## R-3m Ge4As2Te7(0001)/P-3m1 CaMg2Bi2(0001) heterojunction
r2SCAN+rVV10 with HSE06 band edges results
valence offset (film less substrate): -0.881 eV
conduction offset (film less substrate): -1.29 eV

## I-42m Cu2CdSiTe4(110)/Pn-3m Cu2O(110) heterojunction
r2SCAN+rVV10 with HSE06 band edges results
valence offset (film less substrate): 0.405 eV
conduction offset (film less substrate): -0.408 eV

## R-3c RhF3(01-12)/Pnma LaBO3(101) heterojunction
r2SCAN+rVV10 with HSE06 band edges results
valence offset (film less substrate): 0.237 eV
conduction offset (film less substrate): -3.29 eV

## Fd-3m Bi2Sn2O7(110)/I-42d CuInS2(110) heterojunction
r2SCAN+rVV10 with HSE06 band edges results
valence offset (film less substrate): -2.64 eV
conduction offset (film less substrate): -0.323 eV